First-principles data

Within r²SCAN, Y2Se3 (yttrium(III) selenide) (space group C2/m) (+3% biaxial strain in the (001) plane) is found to have a calculated minimum direct band gap of 2.007 eV.
MnIn12 (space group Im-3) was studied in GGA-PBEsol, where its magnetic moment per atom equals 0.3 Bohr magnetons per atom.
Ba2Ge3Sn (space group Pmm2) was studied in PET-OMat-S (machine-learned potential) (remark: without LO-TO splitting), where its maximum zone-center phonon frequency (no LO-TO splitting) equals 179 cm⁻¹.
Sr2CdI6 (space group P-31m) was studied in LDA, where its bulk modulus K equals 14 GPa.